{"compound": "Si(100)-(2×1):H with one H per dimer atom versus amorphous SiO2 with 4.1 OH nm⁻²", "system": "initial uptake of MoCl5 after the inhibitor trimethoxy(propyl)silane (100 Pa; a layer with a one-molecule gap in each cell wherever it stays), precursor gas at 10 Pa", "method": "transition-state theory on rev-vdW-DF2//r2SCAN+rVV10 (no better than guessing on published processes)", "remark": "this method missed its lab check on sticking probabilities; first steps on ideal surfaces, not a film's selectivity; one patch of a glass that a learned potential made; the slab has a lower form; this approach missed its lab check on selectivity; uptake on SiO2 may be too low", "common logarithm of the H-terminated Si to SiO2 uptake-rate ratio at T = 250 °C": -2.9, "common logarithm of the H-terminated Si to SiO2 uptake-rate ratio at T = 400 °C": -2.1, "common logarithm of the H-terminated Si to SiO2 uptake-rate ratio at T = 550 °C": -1.6}